First-principles data

When a (110)-oriented film of MgMnRhPt (about 9 Å thick, with Li for the outermost Mg) is calculated with PBEsol, the magnetic moment per atom is 1.1 Bohr magnetons per atom.

We ran PBEsol on Ag_Au in Sc4AuCu2Ga (space group R-3m, no. 166) (1 in 4) and found that its average DOS within approximately ±0.4 eV of the Fermi level is 0.783 states/eV per atom.

We ran WC on In_Au in Ca2Pd3AuSi4 (space group P-4m2, no. 115) (1 in 4) and found that its average DOS within approximately ±0.4 eV of the Fermi level is 0.443 states/eV per atom.

We ran PET-OMAD-S (machine-learned potential) on neutral Cs_i in Cs2PdSeTe (space group Imm2, no. 44) (35-atom cell, from the pure elements) and found that its energy of formation is 0.8 eV.